Calculated properties

Formula & Case & Method & (2+/0) level relative to the valence band maximum [eV] & (2+/0) level's depth below the conduction band minimum [eV] \\
\hline
C-type Y2O3 & H_i–Si_Y & HSE06 & 3.56 & 2.10 \\